B1 Mn1 Na3 O7 Si1 [#11] by r2SCAN+U -> EFG Vzz (B) 2.53 ×10²¹ V/m², quadrupole asymmetry parameter for boron 0.42, unsigned quadrupole coupling constant (QCC) of B 2.48 MHz, max. NQR freq. (B) 1.28 MHz
Au1 Cs1 K2 O2 [#62] by r2SCAN -> unsigned quadrupole coupling constant (QCC) of K 5.09 MHz, max. NQR freq. (K) 2.62 MHz
Al3 Y1 Zn2 [#12] by r2SCAN -> unscreened Drude plasma frequency ħω_p 4.60 eV, minimum principal-axis bare plasma energy ħω_p,min 3.49 eV, lowest-energy plasmon 14.40 eV, plasmonic quality factor −ε1/ε2 at 633 nm 0.21, fraction of incident sunlight absorbed by an opaque specimen 31 %, visible transmittance T_vis at a film thickness of 10 nm 13 %
Bi3(O2)(PO4)3 [C2] by r2SCAN -> conduction-band density-of-states effective mass 15 m0, conduction band effective density of states Nc at 300 K 1.5e+21 cm⁻³, energy of the next same-spin conduction band above the lowest conduction band 0.14 eV, energy distance to the bottom of the conduction band of opposite spin 1.79 eV, effective hole mass for density of states calculations 16 m0, valence-band effective DOS at 300 K 1.6e+21 cm⁻³
Bi1 Sb4 Sn5 [#139] by r2SCAN+rVV10 -> volume-normalised absorption cross-section of a small spherical particle in water over 400–700 nm 5.0 μm²/μm³, volume-normalised absorption cross-section of a small spherical particle in water over 700–1350 nm 1.4 μm²/μm³
ordered Ca4Sb2.5As0.5 [#82] by r2SCAN+rVV10 -> atomic volume 29.1 Å3/atom
C14H30CoN2O16 [#2] by r2SCAN+U+rVV10 shifted to the HSE06 gap -> direct absorption edge (α = 1 μm⁻¹) 4.04 eV, theoretical energy difference ΔE (absorption onset minus band gap) 0.07 eV, direct absorption edge (α = 10 μm⁻¹) 4.52 eV, α_direct at λ = 589 nm 0.00 per μm, η_max of an ideal 0.5 μm thick solar cell (direct transitions only) 0.0 %
ScPtAuIn [F-43m], 197Au Mössbauer spectrum by r2SCAN -> gold quadrupole splitting Δ 0.00 mm/s
TlSrGaF6 [P312] by r2SCAN -> atomic volume 18.6 Å3/atom
Ga1 H2 Pu1 Ru1 [#63] by r2SCAN -> DOS at EF with SOC 0.48 per eV per atom
Bi1 Fr2 Sb1 Sr2 [#99] by r2SCAN+rVV10 -> EFG Vzz (Sr) 3.27 ×10²¹ V/m², quadrupole asymmetry parameter for strontium 0.42, unsigned quadrupole coupling constant (QCC) of Sr 24.1 MHz, max. NQR freq. (Sr) 3.96 MHz, EFG Vzz (Bi) 10.5 ×10²¹ V/m², quadrupole asymmetry parameter for bismuth 0.00
YCuSi [P-6m2] by r2SCAN -> Y 4d orbital occupancy per atom 2.1, occupied Y 4d band center relative to the Fermi level -2.25 eV, Cu 3d orbital occupancy per atom 9.7, occupied Cu 3d band center relative to the Fermi level -3.54 eV, Si 3p orbital occupancy per atom 3.4, occupied Si 3p band center relative to the Fermi level -2.46 eV
Br4 Li1 Sn1 Tl1 [#11] by r2SCAN+rVV10 -> theoretical smallest same-k valence-to-conduction gap with SOC 2.70 eV
Ca1 Pt2 Y1 [#123] by r2SCAN -> Re(ε) at 633 nm -11, ε2 at 633 nm 14
Pd1 Pt14 Ru1 [#123] by r2SCAN -> density of states at the Fermi level 1.55 per eV per atom
Na3 Pa1 Se4 [#65] by HSE06 -> theoretical bandgap 2.27 eV